First-principles data

monoclinic Si$_{3}$GeC$_{6}$ (space group Cm) / PET-MAD-S 1.6 (machine-learned potential) / lowest optical phonon frequency at Γ (imaginary shown as negative): 183.1 cm-1
tetragonal ScPt$_{2}$Cu (space group I4/mmm) / DFT (PBEsol) / lowest optical phonon frequency at Γ (imaginary shown as negative): 110.3 cm-1 / basal-plane ρ$_{e}$-ph at 300 K: 9.548 μΩ-cm / e-ph resistivity at 300 K (I ∥ c): 6.889 μΩ-cm / electron-phonon coupling constant λ: 0.178 / electron mean free path λ (300 K): 16.59 nm
tetragonal gallium niobate (space group I$\bar{4}$) / PET-MAD-S 1.6 (machine-learned potential) / lowest optical phonon frequency at Γ (imaginary shown as negative): 63.58 cm-1
tetragonal Ba$_{2}$As (space group I4/mmm) / r2SCAN meta-GGA / lowest optical phonon frequency at Γ (imaginary shown as negative): -27.39 cm-1
orthorhombic NaMgLa$_{2}$ (space group Pmm2) / PET-OMat-S (machine-learned potential) / lowest optical phonon frequency at Γ (imaginary shown as negative): 61.59 cm-1
orthorhombic Y$_{3}$TaSe$_{7}$ (space group Cmcm) / BEEF-vdW / lowest optical phonon frequency at Γ (imaginary shown as negative): -96.41 cm-1
trigonal Cd$_{5}$ZnS$_{4}$Se$_{2}$ (space group P3m1) / Stillinger-Weber (force field) / lowest optical phonon frequency at Γ (imaginary shown as negative): 40.00 cm-1
rhombohedral NiRhF$_{6}$ (space group R$\bar{3}$) / PET-OMat-S (machine-learned potential) / lowest optical phonon frequency at Γ (imaginary shown as negative): 129.1 cm-1
rhombohedral LaZnGa$_{2}$ (space group R$\bar{3}$m) / HSE12s / lowest optical phonon frequency at Γ (imaginary shown as negative): 72.79 cm-1
hexagonal TiBiS$_{2}$ (space group P$\bar{6}$m2) / DFT-LDA / lowest optical phonon frequency at Γ (imaginary shown as negative): 44.55 cm-1
orthorhombic lithium hafnate (space group Cmmm) / SevenNet-0+D3(BJ) (machine-learned potential) / lowest optical phonon frequency at Γ (imaginary shown as negative): 196.2 cm-1
orthorhombic TiNbSi$_{2}$ (space group Pmc2$_{1}$) / DFT (PBEsol) / lowest optical phonon frequency at Γ (imaginary shown as negative): 155.1 cm-1 / electron-phonon coupling constant λ: 0.435 / electron mean free path λ (300 K): 4.869 nm
orthorhombic PtAu$_{5}$ (space group Cmmm), -3.6% biaxial strain in the (100) plane, other dimensions held / HSE06 hybrid DFT / lowest optical phonon frequency at Γ (imaginary shown as negative): 82.04 cm-1
tetragonal InAlTe$_{2}$ (space group I4/mcm) / r2SCAN meta-GGA / lowest optical phonon frequency at Γ (imaginary shown as negative): -34.60 cm-1
Al5P2As3 (space group I-4m2) / r2SCAN meta-GGA / lowest optical phonon frequency at Γ (imaginary shown as negative): 81.97 cm-1
rhombohedral Ti$_{3}$Zr$_{3}$Au$_{2}$ (space group R32) / PET-MAD-S 1.6 (machine-learned potential) / lowest optical phonon frequency at Γ (imaginary shown as negative): 84.08 cm-1